DFT results

formula, system, functional, remark, standard deviation over samples of the lowest formation energy plus long-range migration barrier (charge +1) [eV]
H interstitial in amorphous In-Ga-O (In:Ga = 1:2), "EF − E_CBM = 0, Δμ = 0 with respect to ½H2", HSE06 (relaxed in HSE06), "a learned potential made the glass; the activation energy is too high, to judge by measurements", 0.09